A surface Ru atom (bonded to 6 Al and 4 Ru, and to Cl and Al of the adsorbate; 0.1 Å above the adsorbate-free surface's top heavy atom) beside reacted AlCl3 (split into AlCl2 (on Ru) and Cl (on Al and Ru)) on bare RuAl(110) surface (coverage 1.00 per nm²) was studied in r²SCAN on r²SCAN+rVV10 geometries (remark: other products may be lower), where its initial-state Bader charge of Ru (no core hole) equals -1.68 e and its atoms-in-molecules (AIM) charge on Ru with the core vacancy present and its charge counted equals -1.49 e.